Computed values

Calculations on Y₂HfIr₄Si₃ (P4̄m2) with r2SCAN yield an optical dielectric constant (real part, 633 nm) of 7.0 and an optical dielectric constant (imaginary part, 633 nm) of 14.

Calculations on NdAgPb (P63mc) with r2SCAN yield a dip position in the reflection spectrum of 450 nm and a dip reflectance of 47 %.

Calculations on AgZnGaAl₂ (P2₁/m) with r2SCAN yield an unscreened free-electron (Drude) plasma energy of 7.34 eV, a smallest principal Drude plasma energy ħω_p of 6.44 eV, a lowest plasmon energy of 13.43 eV, a negative of the ratio of the real to the imaginary part of the permittivity at 633 nm of 1.3, a total solar absorptance of an opaque surface of 16 % and a luminous transmittance of a 10 nm thick film of 12 %.

Calculations on C₁₃H₁₁FO₄ (P1̄) with HSE06 yield a theoretical VBM–CBM gap of 3.6 eV.